Simulation summary

A silicon substitutional on oxygen in tetragonal BaO$_{2}$ (1 in 16) was studied in DFT-PBEsol, where its substitution energy equals 4.16 eV.
Within DFT-r2SCAN, a ruthenium substitutional on cobalt in B2 CoAl [Pm$\bar{3}$m] (1 in 16) is found to have a substitution energy of -0.56 eV.
A ruthenium substitutional on tantalum (10-fold site) in Ta$_{2}$Si [Pnma] (1 in 16) was studied in DFT-HSE06, where its substitution energy equals 0.64 eV.
A tin substitutional on antimony (site 2 of 2) in AuSb$_{4}$Te$_{7}$ [P$\bar{3}$m1] (1 in 12) was studied in r²SCAN+rVV10, where its substitution energy equals -0.25 eV.